Computed values

- KTaO<sub>3</sub> (Pm-3m), As substitutional on Ta (AsTa), x_As = 12.5%: GW (G0W0 from PBE) theoretical widest gap near the Fermi level 3.133 eV, theoretical gap between filled and empty levels 3.133 eV [experiment: undoped KTaO3 (perovskite, Pm-3m): band gap = 3.6 eV]
- zinc-blende GaSb (F-43m), Cu substitutional on Ga (CuGa), on 1 of 16 sublattice sites: r2SCAN+rVV10 (remark: doubtful) substitution energy 0.8 eV
- Nb<sub>2</sub>Mo<sub>2</sub>S<sub>7</sub>Se (Pm), Br substitutional on S (BrS) (site 2 of 7), on 1 of 14 sublattice sites: r2SCAN+D3(BJ) density of states within about 0.4 eV of the Fermi level 0.416 states/eV per atom
- MgCoAs (Pnma), (110) surface, 8.4 Å thick: DFT-PBEsol surface energy 1.5 J/m²
- Ruddlesden-Popper Ba2SnO4 (I4/mmm), C substituting for O (next to 1 Sn), 1 in 20: MACE-MPA-0 (machine-learned potential) substitution energy 7.6 eV
- SrZnSb<sub>2</sub> (I4/mmm), (100) surface, 6.5 Å thick: DFT-r2SCAN mean distance to the nearest neighbour 2.924 Å, distance between the film's outermost nuclei 4.888 Å, shortest distance between two atoms 2.595 Å
- La2FeCoO6 (R-3), (11-20) surface, 8.2 Å film: HSE12 electron affinity 3.6 eV
- NiCu (R-3m), (10-11) surface, 4.3 Å film: DFT-r2SCAN mean distance to the nearest neighbour 2.397 Å, distance between the film's outermost nuclei 3.520 Å, shortest distance between two atoms 2.332 Å